r2SCAN gives Ba3Si2O4Te3 (#160) a volume per atom of 26 Å³ per atom.